Computed values

Formula; Space group; Case; Functional; Remark; Result; expt.
As2O2S; C2/c; -; HSE; -; calculated E_g^dir 2.653 eV; -
AlGa2In2P5; I-4m2, No. 119; -; r²SCAN; -; "elastic constant C13 59.36 GPa; elastic constant C33 120.9 GPa; elastic constant C44 58.22 GPa; ν_VRH 0.261; Vickers hardness H_V from an empirical formula 6.853 GPa; polycrystalline longitudinal sound velocity 5.855 km/s"; -
LuK2RbBr6; R3, No. 146; -; HSE; -; V/N 40 Å^3/atom; -
AlGaCdSTe3; P1, No. 1; -; HSEsol; -; calculated band gap 2.3 eV; -
B2NP; Pmc2_1, No. 26; -; GGA-PBEsol; -; V/N 9 Å^3/atom; -
AlTiIrNb; F-43m, No. 216; lattice fixed to that of NbIrCuAl; PET-OMat-S (machine-learned potential); -; softest optical mode frequency at q = 0 (negative if unstable) 159.3 cm^-1; -
AuPdTi6; Pm-3, No. 200; -; PET-OMAD-S (machine-learned potential); without LO-TO splitting; highest optical phonon frequency at Γ 286 cm^-1; -
Cs2KRbAu2P2; Pm; at 8 GPa; HISS+SOC; -; calculated band gap 1.2 eV; -
MgY2Ni2; Immm; at 1.5 GPa; rMS-RPBEl; -; density of electronic states g(E) within roughly 0.2 eV on either side of the Fermi level 0.764 states/eV per atom; -
In3AlAsSb3; Pmm2, No. 25; -; r2SCAN+D4; -; calculated band gap 0.3 eV; -
Li3Cs2I5; C2/m, No. 12; P = 4 GPa; PET-MAD-S 1.6 (machine-learned potential); -; V/N 32 Å^3/atom; -
MnS2; R-3m; +2.4% biaxial strain in the (0001) plane; optB88-vdW; -; largest on-site spin moment 2.934 Bohr magnetons; unstrained MnS2 (pyrite, Pa-3): ordered moment = 5 μB (for Mn)
Hg2Li2RbCsS4; Cmm2, No. 35; -; GGA-PBEsol; -; Debye temperature Θ_D from the average sound velocity 159.5 K; -
AlCuSc2; Amm2, No. 38; -; LDA (VWN); -; "density of electronic states g(E) within roughly 0.2 eV on either side of the Fermi level 0.962 states/eV per atom; average electron speed at the Fermi level 2.560 10⁵ m/s"; -
Al2Rh3Nb; P4/mmm, No. 123; -; GGA-PBEsol; without LO-TO splitting; highest optical phonon frequency at Γ 376 cm^-1; -
W2BiCuO8; P1, No. 1; +1% biaxial strain parallel to (001), zero out-of-plane strain; r²SCAN; without LO-TO splitting; highest optical phonon frequency at Γ 887 cm^-1; -
RhPdCuAl; F-43m; at 3 GPa; HSE; without LO-TO splitting; highest optical phonon frequency at Γ 288 cm^-1; -
Pd2Ti; I4/mmm, No. 139; -3% [001] uniaxial strain, lateral dimensions fixed; LDA+SOC; -; "density of electronic states g(E) within roughly 0.2 eV on either side of the Fermi level 0.700 states/eV per atom; average electron speed at the Fermi level 3.169 10⁵ m/s"; -
Mg2Rh4GaSi; P4/mmm; -; r²SCAN; -; intrinsic resistivity at 300 K 4 μΩ-cm; -
TiZrBa2Se6; Fm-3m, No. 225; -; r²SCAN; -; V/N 27 Å^3/atom; -
Sn5Ge4Si; Imm2; at 6 GPa; GFN1-xTB (tight binding); without LO-TO splitting; highest optical phonon frequency at Γ 375 cm^-1; -
As2Se5; Fdd2, No. 43; -; MS0; -; m_h* (harmonic average over directions) 2.087 m₀; -
Pb4MgSe4S; Immm, No. 71; -; HSE; doubtful: it includes the strain energy of another functional's geometry; alloy formation enthalpy from the Immm parent compounds MgPb4S5 and MgPb4Se5 1.696 meV atom⁻¹; -
Cd2Mg2STeSe2; Amm2; -; MGGAC; -; m_h* (harmonic average over directions) 0.503 m₀; -